formula & symmetry & system & method & net spin on all the Fe atoms [electrons] & net spin on all the Ge atoms [electrons] \\
\hline
diamond-cubic Ge & Fd-3m & interstitial Fe, at the measured lattice, charge +1, spin 3/2, about C3v symmetry & DD-PBE0 on HSE06 geometries & 2.67 & 0.33 \\